[r2SCAN] Sr3PbTe4 [P4/mmm], neutral Sr-on-Pb antisite, 32-atom cell, from the pure elements: ΔEf = -3.06 eV
[HSE06] GeSi2 [I41/amd], neutral germanium vacancy, 30-atom simulation cell, Ge-rich chemical potentials (remark: doubtful: it includes the strain energy of another functional's geometry): ΔEf = 4.28 eV
[optB86b-vdW] Ga3Al3N5P [Pm], neutral gallium vacancy (site 2 of 3), 24-atom host supercell, chemical potentials taken from the elemental phases (remark: doubtful: it includes the strain energy of another functional's geometry): ΔEf = 1.98 eV
[LDA] Mg2Zn2S3Te [P3m1], neutral fluorine at an interstitial site, 32-atom host supercell, chemical potentials taken from the elemental phases (remark: doubtful: it includes the strain energy of another functional's geometry): ΔEf = -4.30 eV
[r2SCAN] V2Te3 [R-3c], neutral native tellurium interstitial, 30-atom simulation cell, Te-rich chemical potentials: ΔEf = 2.39 eV
[HSE06] SnSi2Ge3 [P21], neutral germanium vacancy (next to 3 Si and 1 Sn), 24-atom host supercell, chemical potentials taken from the elemental phases (remark: doubtful: it includes the strain energy of another functional's geometry): ΔEf = 2.42 eV
[r2SCAN+SOC] Ti6AuAs2 [P31m], neutral Ti-on-As antisite, 27-atom cell, from the pure elements (remark: doubtful: it includes the strain energy of another functional's geometry): ΔEf = 3.88 eV
[HSE06] SrCoSi [P4/nmm], neutral cobalt vacancy, 24-atom host supercell, chemical potentials taken from the elemental phases (remark: doubtful: it includes the strain energy of another functional's geometry): ΔEf = 1.17 eV
[r2SCAN] Ca2Cu3AlGe4 [P-4m2], neutral oxygen at an interstitial site, 30-atom host supercell, chemical potentials taken from the elemental phases: ΔEf = -2.31 eV
[LDA] Sc3In3Ga2N8 [Cm], neutral gallium antisite on the indium site (site 3 of 3), 48-atom host supercell, chemical potentials taken from the elemental phases (remark: doubtful: it includes the strain energy of another functional's geometry): ΔEf = -0.54 eV
[SCAN] B-tantalum pentoxide, neutral oxygen vacancy (site 3 of 3), 28-atom simulation cell, Ta-rich chemical potentials (remark: doubtful: it includes the strain energy of another functional's geometry): ΔEf = 2.47 eV
[HSE06] VPtGa [I4mm], neutral Pt vacancy, 27-atom cell, from the pure elements (remark: doubtful: it includes the strain energy of another functional's geometry): ΔEf = 2.23 eV
[TM] Ti3NbRu4 [P4/mmm], neutral boron at an interstitial site, 32-atom host supercell, chemical potentials taken from the elemental phases (remark: doubtful: it includes the strain energy of another functional's geometry): ΔEf = 0.66 eV
[HSE06] Ba9In4 [P-1], neutral barium vacancy (3-fold site), 26-atom simulation cell, In-rich chemical potentials (remark: doubtful: it includes the strain energy of another functional's geometry): ΔEf = 0.63 eV
[r2SCAN] RuRh2Pt [I-4m2], neutral Pt-on-Rh antisite (site 1 of 2), 32-atom cell, from the pure elements: ΔEf = -0.07 eV
[PET-OMAD-S (machine-learned potential)] In5GaTeSe5, neutral tellurium antisite on the selenium site (site 2 of 5) in a sheet, 36-atom host supercell, chemical potentials taken from the elemental phases: ΔEf = 0.35 eV
[r2SCAN] CdZn2Se3 [I-4m2], neutral cadmium vacancy, 30-atom host supercell, chemical potentials taken from the elemental phases: ΔEf = 3.54 eV
[vdW-DF-cx] Cs2TeCl4Br2 [I4/mmm], neutral cesium vacancy, 36-atom host supercell, chemical potentials taken from the elemental phases (remark: doubtful: it includes the strain energy of another functional's geometry): ΔEf = 6.06 eV
[LDA] TiSnSe2Te2 [P2/m], neutral native tin interstitial, 24-atom host supercell, chemical potentials taken from the elemental phases (remark: doubtful: it includes the strain energy of another functional's geometry): ΔEf = -0.17 eV
[HSE06+D3(BJ)] TaMoS4 [P1], neutral sulfur vacancy (site 4 of 4), 36-atom host supercell, chemical potentials taken from the elemental phases (remark: doubtful: it includes the strain energy of another functional's geometry): ΔEf = 3.32 eV
[SCAN] Nb2Ru7Al5 [P2/m], neutral ruthenium vacancy (site 1 of 4), 28-atom host supercell, chemical potentials taken from the elemental phases (remark: doubtful: it includes the strain energy of another functional's geometry): ΔEf = 2.08 eV
[PET-OMat-S (machine-learned potential)] Pt2NiCu9 [Cmmm], neutral copper vacancy (site 3 of 4), 24-atom host supercell, chemical potentials taken from the elemental phases: ΔEf = 1.35 eV
[r2SCAN+D3(BJ)] Li3HTeO4 [P21/m], neutral Te vacancy, 36-atom cell, from the pure elements: ΔEf = 7.78 eV
[HSE06] Sc3PtC [Imma], neutral scandium vacancy (13-fold site), 30-atom host supercell, chemical potentials taken from the elemental phases (remark: doubtful: it includes the strain energy of another functional's geometry): ΔEf = 3.93 eV
[vdW-DF2] CoPdNiSi6 [P3m1], neutral palladium antisite on the cobalt site, 36-atom host supercell, chemical potentials taken from the elemental phases (remark: doubtful: it includes the strain energy of another functional's geometry): ΔEf = 2.46 eV
[HSE06] Ta4Nb4CN3 [P3m1], neutral native nitrogen interstitial, 48-atom host supercell, chemical potentials taken from the elemental phases (remark: doubtful: it includes the strain energy of another functional's geometry): ΔEf = -1.28 eV
[PET-OMat-S (machine-learned potential)] Pd5Au2Ag [Pbam], neutral Ag-on-Au antisite, 32-atom cell, from the pure elements: ΔEf = 0.13 eV
[r2SCAN] Ca3Cu7Ga2 [C2/m], neutral Ca vacancy (20-fold site), 36-atom cell, from the pure elements: ΔEf = 1.53 eV
[LDA] Ca2GeP2 [Cmc21], neutral calcium antisite on the germanium site, 30-atom host supercell, chemical potentials taken from the elemental phases (remark: doubtful: it includes the strain energy of another functional's geometry): ΔEf = -0.90 eV
[PET-OMAD-S (machine-learned potential)] BaGa3Si [I4mm], neutral silicon vacancy, 45-atom host supercell, chemical potentials taken from the elemental phases: ΔEf = 0.90 eV
[WC] GeSi5 [P2], neutral germanium vacancy, 48-atom simulation cell, Ge-rich chemical potentials (remark: doubtful: it includes the strain energy of another functional's geometry): ΔEf = 3.26 eV
[r2SCAN+SOC] ordered Ba0.5Sr0.5 [P63/mmc], neutral strontium antisite on the barium site, 36-atom simulation cell, Ba-rich chemical potentials (remark: doubtful: it includes the strain energy of another functional's geometry): ΔEf = -0.05 eV